First-principles data

According to the study of doping limits (r²SCAN, against HSE06's band edges), As1 K2 Na1 [Cmcm, no. 63] has a p-type pinning level E_pin − E_VBM of 0.04 eV and an E_C − E_F at the n-type doping limit of -0.73 eV. At the r2SCAN level, the (331) facet of Al1 Co2 Sc1 [Fm-3m, no. 225] shows an E_surf of 2.07 J/m^2. At the HSE06 level, Al1 Ca1 N3 Sn1 [Pmn2_1, no. 31] shows a calculated band gap of 2.85 eV. At the r2SCAN level, Nb1 O8 Tl1 V2 [P2_1/m, no. 11] shows a K_0 of 18 GPa. According to HSE06, CaTb2S4 [I-42d] (remark: 4f levels left out) has a calculated lowest direct bandgap of 3.06 eV. According to r2SCAN, Mg2 Zn1 [P6_3/mmc, no. 194] has a formation energy of 0.01 eV per atom. At the r²SCAN+rVV10 level, Be1 Cd3 Te4 [P-43m, no. 215] shows a K_0 of 46 GPa. According to r²SCAN, harmonic, O3 Sr2 Zn1 [Immm, no. 71] has a lowest Γ-point optical phonon frequency (r2SCAN, negative if imaginary) of -69 1/cm, a r2SCAN maximum zone-center phonon frequency without the nonanalytic correction of 532 1/cm, an ω_min at cell-doubling q-points (r2SCAN, negative if imaginary) of 14 1/cm, a phonon ω_min (r2SCAN, negative if imaginary, else 0) of -69 1/cm and a max. phonon freq. (r2SCAN) of 603 1/cm. According to r²SCAN+rVV10, the (110) facet of Li1 Pt1 Zn2 [F-43m, no. 216] has a workfunction of 4.18 eV. According to r2SCAN, Pt8AlSnGe6 [Pm] has a G of 62 GPa and a Young's modulus of 164 GPa. According to r2SCAN, Ba2 Hf4 La1 O12 Tl1 [Pm, no. 6] has a formation energy of -3.46 eV per atom. According to r2SCAN, the (20-21) facet of Cu1 Lu3 S7 Si1 [P6_3, no. 173] has an E_surf of 0.69 J/m^2. According to r²SCAN+rVV10, CaSc4In2S8 [Pm] has a ρ of 3.44 g/cm³ and a cohesive energy per atom of 5.14 eV per atom. According to r2SCAN, Co2 Fe1 Ti1 [P4/mmm, no. 123] has an average volume per atom of 12.3 Å3/atom. At the HSE06 level, Li2 O4 Sr1 [C2/m, no. 12] shows an average volume per atom of 11.3 Å3/atom. At the r2SCAN level, the (010) facet of Cu2 Ge1 Ni1 [Pmmn, no. 59] (no spin) shows an E_surf of 1.31 J/m^2.